DFT results

Compound, Space group, System, Method, Remark, Result, measured
Al₃TiO₆, R3, "neutral Al vacancy (site 1 of 3), vs. pure elements, 40 atoms/cell", r2SCAN+D3(BJ), doubtful: it includes the strain energy of another functional's geometry, E_f 1.5 eV, -
(110) AlRu₂Nb surface, P4/mmm, d_slab = 8.8 Å, PW91, doubtful, average DOS within approximately ±0.2 eV of the Fermi level 0.571 states/eV per atom, -
ordered Hf₀.₅Ti₀.₅SnO₄, Imm2, -, RPBE, -, atomic volume 13 Å³/atom, -
ordered Zr₀.₂₅Hf₀.₇₅O₂, C2/m, -, DFT-PBE, -, formation energy -3.5 eV per atom, -
(112̄0) Ga₂InAs₂Sb surface, P3m1, d_slab = 6.4 Å, DFT-PBE, -, IP 4.9 eV, -
(100) GaAl₂As₃ surface, I4̄m2, d_slab = 8.0 Å, DFT-PBEsol, -, calculated electronic band gap 1.0 eV, -
ordered Sn₀.₁₂₅Si₀.₃₇₅Ge₀.₅, R3m, "neutral Sn vacancy, vs. pure elements, 32 atoms/cell", revTPSS, doubtful: it includes the strain energy of another functional's geometry, E_f 1.3 eV, -
InGa2Al5N8, P-42m, "neutral Ga-on-Al antisite (site 2 of 2), 32-atom cell, from the pure elements", DFT-PBE, -, E_f 1.9 eV, -
(010) GaCa₂Sb surface, Amm2, d_slab = 9.2 Å, PBE+D4, -, average DOS within approximately ±0.2 eV of the Fermi level 0.662 states/eV per atom, -
orthorhombic tridymite (silicon dioxide), C222₁, "(110) slab, d_slab = 4.4 Å", HSE06@PBE, -, calculated electronic band gap 7.4 eV, "bulk SiO2 (amorphous, fused silica): band gap 9.0 eV (298 K)"
(112̄0) BiNaSSe surface, R3m, d_slab = 8.2 Å, AM05, -, γ_surf 0.4 J m⁻², -
ordered W₀.₂₅Mo₀.₇₅SSe, P3m1, "Ta substituting for Mo (site 1 of 3), substituted fraction x = 1/9", PBE+D3(BJ), -, substitutional energy -0.1 eV, -